Simulation summary

We ran HSE06 on r²SCAN geometries on an O atom (bonded to 2 Ga and 1 Zn; 1.89 Å from the defect) at interstitial H (charge +1; as a hydroxyl; nearest metals Zn at 2.4 Å, Zn at 2.5 Å, Zn at 2.5 Å, In at 2.7 Å and Ga at 2.9 Å) in amorphous-phase InGaZnO<sub>4</sub> (remark: such values missed their lab check; a learned potential made the glass) and found that its nuclear quadrupole coupling constant C_Q of ¹⁷O is 3.70 MHz.